| compound | symmetry | theory | result |
|---|---|---|---|
| Sr₂YPd₄Sn₃ | P4̄m2, no. 115 | DFT-r2SCAN | modulus of rigidity 16.3 GPa; tensile modulus 45.7 GPa; A^U 2.1 |
| MnSbO₄ | I4₁md, no. 109 | r2SCAN+U | modulus of rigidity 83.7 GPa; tensile modulus 221 GPa; negative ratio of transverse to axial strain 0.32; bulk modulus of elasticity 201 GPa; A^U 1.7 |
| MnFe2Al3 | Pmmm | DFT-r2SCAN | modulus of rigidity 74.3 GPa; tensile modulus 186 GPa; negative ratio of transverse to axial strain 0.25; bulk modulus of elasticity 125 GPa; A^U 2.2 |
| Ba₂Rh₃PdSn₄ | P4̄m2, no. 115 | DFT-r2SCAN | modulus of rigidity 12.5 GPa; tensile modulus 35.7 GPa; A^U 2.2 |
| TiCo2Pt | P4/mmm | DFT-r2SCAN | modulus of rigidity 109 GPa; tensile modulus 276 GPa; negative ratio of transverse to axial strain 0.27; bulk modulus of elasticity 196 GPa; A^U 0.58 |
| CrIrAl₂ | Fm3̄m, no. 225 | DFT-r2SCAN | modulus of rigidity 72.0 GPa; tensile modulus 191 GPa; A^U 5.4 |
| Mg₂Rh₅B₃ | P4/mbm, no. 127 | DFT-r2SCAN | modulus of rigidity 51.3 GPa; A^U 6.0 |
| Mn(SO4)2 | P-1 | r2SCAN+U+rVV10 | modulus of rigidity 30.7 GPa; tensile modulus 73.3 GPa; negative ratio of transverse to axial strain 0.19; density ρ 3.19 g/cm3; bulk modulus of elasticity 27.8 GPa; A^U 4.1 |
| La₂AuZnSi₂ | P6̄m2, no. 187 | DFT-r2SCAN | modulus of rigidity 47.6 GPa; tensile modulus 121 GPa; negative ratio of transverse to axial strain 0.27; bulk modulus of elasticity 84.8 GPa; A^U 0.22 |
| VCo7 | P-6m2 | DFT-r2SCAN | modulus of rigidity 97.1 GPa; tensile modulus 252 GPa; A^U 0.21 |
| Sc₅AlSn₃ | P6₃/mcm, no. 193 | DFT-r2SCAN | modulus of rigidity 44.0 GPa; tensile modulus 111 GPa; negative ratio of transverse to axial strain 0.26; A^U 0.03 |
| Sc₂Co₂Cu | P4/mbm, no. 127 | DFT-r2SCAN | modulus of rigidity 31.2 GPa; tensile modulus 84.6 GPa; A^U 0.92 |
| Sr₂Pt₃CuAl₄ | P4̄m2, no. 115 | DFT-r2SCAN | modulus of rigidity 22.3 GPa; A^U 0.45 |
| Ca₂Rh₃IrSb₄ | P4̄m2, no. 115 | DFT-r2SCAN | modulus of rigidity 23.3 GPa; tensile modulus 65.2 GPa; A^U 0.95 |
| YPd₂Ge₂ | P4/nmm, no. 129 | DFT-r2SCAN | modulus of rigidity 30.6 GPa; tensile modulus 84.8 GPa; A^U 0.39 |
| Ti₄CuAuN₂ | P6̄m2, no. 187 | DFT-r2SCAN | modulus of rigidity 81.0 GPa; A^U 0.61 |
| La₃Y₂Se₆ | R3̄m, no. 166 | r2SCAN+rVV10 | modulus of rigidity 19.9 GPa; tensile modulus 51.8 GPa; negative ratio of transverse to axial strain 0.30; A^U 1.1 |
| AgMnSnSe₄ | Imma, no. 74 | DFT-r2SCAN | modulus of rigidity 12.1 GPa; tensile modulus 34.0 GPa; A^U 7.7 |
| Sc₂Ni₆B | Fm3̄m, no. 225 | DFT-r2SCAN | modulus of rigidity 30.9 GPa; tensile modulus 87.5 GPa; A^U 1.1 |
| V₅Cr₃ | P4/mmm, no. 123 | DFT-r2SCAN | modulus of rigidity 62.5 GPa; tensile modulus 167 GPa; A^U 1.3 |
| Ti₄CoNi | F4̄3m, no. 216 | DFT-r2SCAN | modulus of rigidity 44.3 GPa; A^U 0.25 |
| W₅Sb₄ | I4/m, no. 87 | DFT-r2SCAN | modulus of rigidity 49.6 GPa; tensile modulus 126 GPa; negative ratio of transverse to axial strain 0.27; bulk modulus of elasticity 86.6 GPa; A^U 3.6 |
| La₂Zn₄Ga₃Si | P4̄m2, no. 115 | DFT-r2SCAN | modulus of rigidity 33.7 GPa; tensile modulus 88.6 GPa; A^U 0.42 |
| Ni₂CuAgN | P4/mmm, no. 123 | DFT-r2SCAN | modulus of rigidity 71.8 GPa; tensile modulus 192 GPa; negative ratio of transverse to axial strain 0.33; A^U 0.26 |
| Ta2CrCo3 | R-3m | DFT-r2SCAN | modulus of rigidity 93.2 GPa; tensile modulus 245 GPa; A^U 0.32 |
| Sc₂FeAl | P4/mmm, no. 123 | DFT-r2SCAN | modulus of rigidity 37.2 GPa; tensile modulus 96.0 GPa; negative ratio of transverse to axial strain 0.29; bulk modulus of elasticity 76.3 GPa; A^U 2.1; B/G 2.06 |
| Zr₃AuC₂ | P6₃/mmc, no. 194 | DFT-r2SCAN | modulus of rigidity 81.0 GPa; A^U 0.37 |
| TbVO₃ | P2₁/c, no. 14 | r2SCAN+U | modulus of rigidity 94.8 GPa; tensile modulus 246 GPa; negative ratio of transverse to axial strain 0.30; density ρ 7.58 g/cm3; bulk modulus of elasticity 201 GPa; A^U 0.16 |
| RhPd₂In₃ | P4/mmm, no. 123 | DFT-r2SCAN | modulus of rigidity 36.9 GPa; tensile modulus 102 GPa; negative ratio of transverse to axial strain 0.38; A^U 3.0; B/G 3.90 |
| PtAuSbO₆ | C2/c, no. 15 | DFT-r2SCAN | modulus of rigidity 58.0 GPa; tensile modulus 150 GPa; negative ratio of transverse to axial strain 0.29; density ρ 9.04 g/cm3; bulk modulus of elasticity 94.3 GPa; A^U 2.3 |
| CaCoO(AsO4) | P212121 | r2SCAN+U | modulus of rigidity 50.9 GPa; tensile modulus 127 GPa; negative ratio of transverse to axial strain 0.24; density ρ 4.30 g/cm3; bulk modulus of elasticity 78.7 GPa; A^U 0.31 |
| Zr₃Cu₂Al | P4/mmm, no. 123 | DFT-r2SCAN | modulus of rigidity 41.0 GPa; tensile modulus 110 GPa; A^U 0.90 |